Computed values

| crystal | space group | theory | result | expt. |
|---|---|---|---|---|
| TbCdSn2 | P4/mmm | r²SCAN | crystallographic density D_x 8.54 g/cm³; decomposition energy (negative if stable) 22 meV per atom; DOS at the Fermi level 0.43 per eV per atom | - |
| Sr7Zr8Sb(BO3)16 | P1 | r2SCAN0 | crystallographic density D_x 4.12 g/cm³; decomposition energy (negative if stable) 42 meV per atom | - |
| Nb3PN | Cmcm | r²SCAN | crystallographic density D_x 7.79 g/cm³; decomposition energy (negative if stable) 48 meV per atom; atomization energy per atom 6.54 eV/atom; DOS at the Fermi level 0.42 per eV per atom | - |
| MgZr2S4 | Cmmm, orthorhombic | r²SCAN | crystallographic density D_x 4.02 g/cm³; decomposition energy (negative if stable) 112 meV per atom; atomization energy per atom 5.26 eV/atom; DOS at the Fermi level 0.31 per eV per atom | - |
| CsErCdTe3 | Cmcm, orthorhombic | r2SCAN+rVV10 | crystallographic density D_x 6.04 g/cm³; decomposition energy (negative if stable) -20 meV per atom | density = 6.016 g/cm³ (orthorhombic, X-ray density) |
| gray arsenic | - | r2SCAN+D4 | crystallographic density D_x 5.64 g/cm³; decomposition energy (negative if stable) 0 meV per atom; DOS at the Fermi level 0.10 per eV per atom | density = 5.73 g/cm³ (gray arsenic (α)) |
| TlAgTe2 | P4/nmm, tetragonal | r²SCAN | crystallographic density D_x 7.72 g/cm³; decomposition energy (negative if stable) -3 meV per atom; atomization energy per atom 2.57 eV/atom; DOS at the Fermi level 0.45 per eV per atom | - |
| NiAs-type IrSb | - | r²SCAN | crystallographic density D_x 13.33 g/cm³; decomposition energy (negative if stable) 97 meV per atom; atomization energy per atom 5.04 eV/atom; DOS at the Fermi level 0.45 per eV per atom | - |